Simulation summary

Crystal & Symmetry & Case & Functional & Remark & Result \\
\hline
NbTaO5 & #10 & +2.25% biaxial strain in the (001) plane & GLLB-SC & doubtful & harmonic mean of the directional hole effective masses 6.149 mₑ \\
MnLi6O4 & #186 & - & DFT-PBEsol & doubtful & harmonic mean of the directional hole effective masses 6.250 mₑ \\
Hf3Si3N8 & #44 & - & DFT-PBE & - & harmonic mean of the directional hole effective masses 0.657 mₑ \\
ordered Hf0.5Zr0.5O2 & #7 & - & DFT (LDA) & - & harmonic mean of the directional hole effective masses 1.917 mₑ \\
LiNaB2F8 & #38 & +1% biaxial strain in the (010) plane & DFT-PBEsol & doubtful & harmonic mean of the directional hole effective masses 6.155 mₑ \\
trigonal Cr2NaK3O8 & - & +3% uniaxial strain along [0001], other dimensions held & DFT (r2SCAN) & doubtful & harmonic mean of the directional hole effective masses 3.867 mₑ \\
CuLiS & #194 & +2% biaxial strain in the (0001) plane & LDA (VWN) & - & harmonic mean of the directional hole effective masses 0.247 mₑ \\
NbRbN2 & #166 & - & DFT-PBE & - & harmonic mean of the directional hole effective masses 0.315 mₑ; VRH shear modulus G 81.80 GPa; Hill Young's modulus E_H 200.7 GPa; C11 313.2 GPa; C12 70.15 GPa \\